First-principles data

## SiH(NMe2)3 adsorbed on bare InP(110), 0.68 intact molecules per nm²
RPBE-D3//r2SCAN+rVV10 results
remark: the same calculation in r2SCAN+rVV10 missed its lab check
adsorption energy, negative when adsorption is favourable: -0.76 eV